Calculated properties

Within RPBE//PBE0-D3(BJ), the gas-phase reaction Al(CH2CHCH2)Cl2 → AlHCl2 + CH2CCH2 (remark: the same calculation in ωB97M-V missed its lab check on main-group barriers; a bond opens before this saddle, over an unknown barrier) is found to have an activation enthalpy at 298 K (one step) of 166.3 kJ/mol.

the cleavage reaction Si₂H₆(a) → 2 SiH₃(a) on the N(CH₃)₂-covered Mo(110) facet (4.5 N(CH₃)₂ per square nanometre) (supercell area of 1.12 nm²) was studied in optB88-vdW//rev-vdW-DF2 (remark: not checked against measurements; it may split as it lands; the layer rearranges into a higher form than its reference, and a lower one may exist), where its reaction energy (each species adsorbed separately) equals -2.47 eV.

Bismuth substituting for silicon in zinc-blende Ge₀.₅Si₀.₅ (ordered structure, +1 charge state, defect concentration 1×10²⁰ cm⁻³, electron-phonon scattering neglected) was studied in HSE06 (partly with r2SCAN force constants) + T-matrix and Boltzmann transport (remark: the same calculation in r2SCAN missed its lab check on dopants that give free carriers; from a small supercell, whose images affect the defect strongly; the real, disordered material conducts heat much less well), where its mean phonon-defect scattering rate (0.5 THz) equals 0.069 ns⁻¹, its mean phonon-defect scattering rate (1 THz) equals 1.9 ns⁻¹, its mean phonon-defect scattering rate (1.5 THz) equals 50 ns⁻¹, its mean phonon-defect scattering rate (2 THz) equals 210 ns⁻¹, its mean phonon-defect scattering rate (3 THz) equals 52 ns⁻¹ and its mean phonon-defect scattering rate (4 THz) equals 50 ns⁻¹.

the gas-phase dissociative ionization e⁻ + CuCp(N2) → CuCp + N2⁺ + 2 e⁻ was studied in PBE0-D3(BJ)//ωB97X-D3(BJ) (remark: not checked against measurements), where its thermochemical threshold energy at 0 K equals 16.91 eV.

Within HSE06 + Boltzmann transport with a constant mean free path, LiSr₂Ge₃ (Fddd, No. 70) (r²SCAN geometry, a < b < c setting) (remark: not checked against measurements; its Fermi surface is small, so slight doping could change this greatly) is found to have a transverse orbital magnetoresistance Δρ/ρ (averaged over three axes, with field times mean free path at 100 T nm) of 3.3 %, a transverse orbital magnetoresistance Δρ/ρ (averaged over three axes, with field times mean free path at 1000 T nm) of 130 %, a longitudinal orbital magnetoresistance Δρ/ρ (averaged over three axes, with field times mean free path at 100 T nm) of 1.3 % and a longitudinal orbital magnetoresistance Δρ/ρ (averaged over three axes, with field times mean free path at 1000 T nm) of 16 %.

Ge2H6 adsorbed on clean Ge(100)-p(2×2) with buckled dimers (lateral cell area 1.28 nm², under 10 Pa of gas) was studied in transition-state theory on HSE06-D3(BJ)//r2SCAN+rVV10 (remark: not checked against measurements), where its log10 of the equilibrium fractional coverage by the intact molecule, ignoring reactions (250 °C) equals -4.8.

The intrinsic-type stacking fault on the (111) plane of Rh (Fm3̄m, No. 225) was studied in LDA on r2SCAN geometries, where its fault energy equals 235 mJ/m².

the gas-phase reaction Rh(Me-amd)(cod) → Rh(cod) + Me-amd (Me-amd: N,N'-dimethylacetamidinato, cod: 1,5-cyclooctadiene) was studied in PBE0-D3(BJ), where its shortest Rh-N distance to the leaving ligand in the reactant equals 2.070 Å, its longest Rh-N distance to the leaving ligand in the reactant equals 2.073 Å, its total Wiberg-Mayer bond order to the leaving ligand equals 0.82, its Bader charge on the leaving ligand in the reactant equals -0.46 e and its electronic dissociation energy to unrelaxed fragments equals 412 kJ/mol.

Within transition-state theory on ωB97M-V//r2SCAN+rVV10, HfI4 adsorbed on a full inhibitor layer of acetylacetone (enol) (bound by Hacac + OH* → C5H7O2* + H2O; 3.3 per nm²), less one molecule per cell, on amorphous HfO₂ with 6.7 OH/nm² (lateral cell area 1.19 nm², under 10 Pa of gas) (remark: not checked against measurements; one patch of a glass that a learned potential made; with estimated vibrations) is found to have a log10 of the equilibrium fractional coverage by the intact molecule, ignoring reactions (250 °C) of 0.0.

A Zn atom (bonded to 5 O; to 4 O without the defect; 2.54 Å from the defect) at interstitial H (charge -1; as a hydroxyl; nearest metals Zn at 2.5 Å, Zn at 2.5 Å, Ga at 2.7 Å, In at 2.9 Å and Ga at 3.0 Å) in amorphous InGaZnO4 was studied in HSE06 on r2SCAN geometries (remark: such values missed their lab check; a learned potential made the glass; it may ionize in a larger cell; metals trap two of the electrons, and in HSE06 such forms are almost never as stable as charge +1), where its quadrupole coupling C_Q of ⁶⁷Zn equals -25.3 MHz.

gaseous Ta(NEt2) (name: (diethylamido)tantalum) was studied in B2GP-PLYP-D3(BJ)//ωB97X-D3(BJ) (remark: not checked against measurements; spin-contaminated; a ground state's spin is unsure), where its adiabatic ionization energy (the cation is rearranged) equals 6.27 eV.

An ordered monolayer of the phosphonic acid C12H11O3P (R-PO(OH)2 → RPO3H* + ½ H2, R = biphenyl-4-yl) on bare TiN(100) surface (1-molecule cell, 3.74 molecules/nm²) was studied in rev-vdW-DF2 (remark: this kind of calculation missed its lab check; such tilts were far too large), where its tilt of the tails from the surface normal equals 35 degrees.

Within r2SCAN on r2SCAN+rVV10 geometries, Sc_Al–V_N complex at the 180° (101̄0) domain wall in wurtzite AlN (IDB* zigzag boundary, defect charge q = +1, at (0.333, 0.667, 0) and (0.667, 0.333, 0) in units of the non-polar parent's lattice vectors, sheet density of one defect per 93 Å², wall translated with a flat profile) (remark: not checked against measurements) is found to have a barrier for the same area of wall without the defect of 3.110 eV.

Within HSE06 ΔSCF, an In atom (bonded to 1 O at 2.25 Å and 3 As at 2.59 to 2.65 Å; bonded to the added O; 5.5 Å into the In0.5Ga0.5As from the interface) at O on As's site with added H (charge 0; 4.4 Å into the In0.5Ga0.5As from the interface) in a stack of Al2O3 on As-terminated In0.5Ga0.5As(001) (remark: atoms' shifts narrowly missed their lab check; one small model of the interface; the alloy is an ordered stand-in) is found to have a core-level In 3d binding-energy shift (relative to the mean line inside the In0.5Ga0.5As without the defect) of 0.36 eV.

Within rev-vdW-DF2//r2SCAN+rVV10, the etch step (*NH)2(*O)SiF + HF(g) + H2O(g) → (*NH)(*O)SiF2···*NH2 + H2O(g) (HF adding across the Si-N back bond, with H2O as the proton's relay; NH in place of two of the site's O neighbours) on α-cristobalite SiO₂(101) with 4.9 ≡Si-OH per nm² (one OH per surface Si bearing it) (1.63 nm² supercell) (remark: not checked against measurements; a better way to the gas may need less) is found to have a desorption energy of the gaseous product of 0.54 eV.

A C atom (bonded to H and 2 O, and to W of the surface) of intact adsorbed HCOOH on bare (110)-oriented tungsten surface (0.88 nm⁻² coverage) was studied in r2SCAN ΔSCF on r2SCAN+rVV10 geometries (remark: its lab check passed, but had no case like this), where its core-level C 1s binding energy (from the Fermi level, calibrated to one measured line) equals 286.36 eV.

the gas-phase reaction HfCl4 + Si(OH)(NH2)3 → Hf(OSi(NH2)3)Cl3 + HCl (second reactant: a molecular model of a silanol on nitride; surface modeled: silicon nitride) was studied in ωB97M-V//ωB97X-D3(BJ) (remark: not checked against measurements; the new group bends back onto the metal, which a surface may not allow), where its reaction enthalpy at 298 K equals -49.3 kJ/mol, its Gibbs energy of reaction at 100 °C and 1 bar equals -36.3 kJ/mol, its Gibbs energy of reaction at 200 °C and 1 bar equals -32.2 kJ/mol, its Gibbs energy of reaction at 300 °C and 1 bar equals -28.0 kJ/mol and its Gibbs energy of reaction at 400 °C and 1 bar equals -23.8 kJ/mol.

Zn-O bond cleavage in Zn(OH)(H₂O)₂-OZn(OH)(H₂O)₂ (a cluster model for In, Ga, Zn or Sn oxides such as IGZO or ITO) by aqueous HCl (3 extra explicit H2O, [preassociated etchant] = 1 M, via initial coordination of the entering group to the metal) was studied in PBE0-D3(BJ)/SMD//B3LYP-D4 (remark: this method missed its lab check; the change with temperature is unreliable; the metal has fewer neighbors than in many solids, so may react far more easily than its film; the metal may hold too few waters; ωB97M-V's barriers on metals are below measured ones; forms with a further bridge, which can be much lower, were left out), where its log10 of the Eyring rate per bond in s⁻¹ (80 °C, 1 mol/L of preassociated etchant) equals 6.0.

the In–Au pair (neutral atoms, isolated) (unrestricted formalism, lowest electronic state obtained) was studied in scalar-relativistic ωB97M-V (remark: unlike r2SCAN's), where its net number of unpaired spins (0.6 Å apart) equals 2.

electron ionization of gaseous MnI(CO)₄ with neutral loss of MnI(CO)₃ to leave CO⁺ and 2 free electrons was studied in r2SCAN-D4//ωB97X-D3(BJ) (remark: not checked against measurements; a ground state's spin is unsure), where its thermochemical threshold energy at 0 K equals 15.19 eV.

Within r2SCAN-D4//ωB97X-D3(BJ), the O⁻ + RuOCl₂⁺ ion-pair channel of gas-phase RuO₂Cl₂ under electron impact (remark: not checked against measurements) is found to have a thermochemical threshold energy at 0 K of 12.21 eV.

the Na–Nb pair (neutral atoms, isolated) (state: lowest found, energy reference: free atoms) was studied in scalar-relativistic LDA (remark: not checked against measurements), where its interaction energy (1.1 Å apart) equals 54.77 eV, its interaction energy (1.2 Å apart) equals 36.52 eV, its interaction energy (1.3 Å apart) equals 23.93 eV, its interaction energy (1.4 Å apart) equals 15.65 eV, its interaction energy (1.5 Å apart) equals 10.27 eV and its interaction energy (1.6 Å apart) equals 6.790 eV.

Within HSE06 on r2SCAN geometries, a Ga atom (bonded to 5 O at 1.87 to 1.99 Å) in a-In-Ga-O (cation ratio In:Ga = 1:2) (melt-quench model no. 2, without defects) (remark: such values missed their lab check; a learned potential made the glass) is found to have a quadrupole coupling C_Q of ⁷¹Ga of -6.2 MHz.

the gas-phase dissociation WCp(CO)⁺ → W(CO) + Cp⁺ was studied in ωB97M-V//ωB97X-D3(BJ) (remark: not checked against measurements; a ground state's spin is unsure), where its dissociation energy at 0 K equals 6.55 eV.